DFT results

intermetallic Al3NbMo4 (P4/mmm, no. 123) (-1.5% biaxial strain in the (100) plane, other dimensions held) was studied in DFT-LDA, where its DOS within ~0.2 eV of E_F equals 0.589 states/eV per atom.
C4MnNS5 (C2/c, no. 15) (at 2 GPa) was studied in HSE, where its calculated E_g (direct) equals 1.812 eV and its hole conductivity effective mass (directional harmonic mean) equals 1.152 m0.
Cs2MoBr5I (I4mm) was studied in HSE, where its net magnetization equals 0.22 Bohr magnetons per atom.
LaCsSeTe (R3m) was studied in AM05, where its hole conductivity effective mass (directional harmonic mean) equals 0.550 m0, its Hill-averaged shear modulus G_H equals 16.97 GPa, its Young's modulus E in the Hill approximation equals 42.75 GPa, its C11 equals 53.26 GPa and its C12 equals 16.03 GPa.
Within r²SCAN, ordered Hf0.5Zr0.5N (R-3m, no. 166) is found to have a volume per atom of 11.8 Å^3/atom.
TaMn4PtC2 (tantalum manganese platinum carbide) (Immm, no. 71) was studied in r²SCAN, where its net magnetization equals 0.69 Bohr magnetons per atom.
Within GGA-PBEsol, intermetallic PdCo2PtSn2 (P3m1, no. 156) is found to have a net magnetization of 0.30 Bohr magnetons per atom.
Within rVV10, C2H4N2O2 (P21/c, no. 14) is found to have an electron effective mass m* of 1.31 m0.